Calculated properties

hybrid DFT (HSE06) gives a vacant gallium site (Va_Ga) in zinc-blende GaAs (charge -2, spin 1/2, about C3v symmetry, nucleus: As with 3 Ga at 2.45 to 2.46 Å, with the most spin) (remark: sensitive to the k-mesh; the isotropic part lacks core polarization; in a test radical the isotropic part was over 25% off the all-electron value) a Fermi contact hyperfine constant of ⁷⁵As of 375 MHz and a ⁷⁵As anisotropic hyperfine constant b (A∥ = a + 2b) of 175 MHz. PBEsol on HSE06 geometries predicts that an arsenic dopant on a silicon site adjacent to an arsenic dopant on a silicon site (As_Si–As_Si) in alpha-quartz SiO2 (P3_221) (charge +1, spin 1/2, about C1 symmetry, nucleus: As with 4 O at 1.68 Å, part of the defect, 3.15 Å from the atom with the most spin) (remark: this charge is never the stable one; the isotropic part lacks core polarization; in a test radical the isotropic part was over 25% off the all-electron value) has a Fermi contact hyperfine constant of ⁷⁵As of 16.1 MHz and a ⁷⁵As anisotropic hyperfine constant b (A∥ = a + 2b) of 4.44 MHz.